Calculated properties

Calculations on Ca2SnF8 in C2/m, #12 (lattice fixed to that of Sr2SnF8) with HSE yield a calculated VBM–CBM gap of 6.9 eV. Calculations on SrCoO6Br in P312, #149 with HSE yield a calculated VBM–CBM gap of 2.9 eV. With HSE, we obtain for Zr5TiSn2 in I4/mmm (+1.5% shear strain between [001] and [110]) a calculated VBM–CBM gap of 0.0 eV. Calculations on ordered LuTe0.5S0.5 in R-3m, #166 with LDA+SOC yield a calculated VBM–CBM gap of 0.0 eV. With DD-RSH-CAM, we obtain for Cd2GeSiN4 in I-4, #82 (lattice fixed to that of Zn2GeSiN4) a calculated VBM–CBM gap of 3.9 eV. With GGA-PBEsol, we obtain for Ga3AlPAs3 in Pmm2, #25 (+3% (001) biaxial strain, out-of-plane dimension fixed) a calculated VBM–CBM gap of 0.5 eV. Calculations on CsRb2InBr2Cl2 in P2/m with DSH yield a calculated VBM–CBM gap of 5.7 eV. With rev-vdW-DF2, we obtain for NS in P21/c (remark: doubtful: a label or description may not fit the structure that was computed) a calculated VBM–CBM gap of 2.0 eV. Calculations on HfMo2O8 in P-3m1, #164 ((0001) biaxial strain, ε = -1.2%) with r2SCAN+rVV10 (remark: doubtful: it relaxed to a cell whose proportions differ from the given one's by over 8%) yield a calculated VBM–CBM gap of 3.7 eV. With HSE, we obtain for TiSi3C4 in R3m, #160 a calculated VBM–CBM gap of 1.8 eV. Calculations on Pd2In3 in P-3m1, #164 ((0001) biaxial strain, ε = -0.8%) with optB86b-vdW yield a calculated VBM–CBM gap of 0.0 eV. Calculations on BaTiN2 in P4/nmm, #129 with mTASK yield a calculated VBM–CBM gap of 1.5 eV. Calculations on Au3PSSe3 in Cm, #8 with r2SCAN+D4+SOC (remark: doubtful: the gap is so narrow that the bands may be crossed or inverted) yield a calculated VBM–CBM gap of 0.0 eV. Calculations on ordered Cd0.5Zn0.5S in R3m, #160 (uniaxial strain ε = -1.6% along [0001]) with r2SCAN0 yield a calculated VBM–CBM gap of 3.5 eV. Calculations on Pb4GeSe3Te2 in R3m, #160 with HSE (remark: doubtful: the cells may differ in a second way, such as a distortion that only some of them made, so their differences needn't come from the stated change) yield a calculated VBM–CBM gap of 0.6 eV. With HISS, we obtain for PtPdIn in C2/m, #12 (+5.4% shear, axes [010] and [001]) a calculated VBM–CBM gap of 0.0 eV.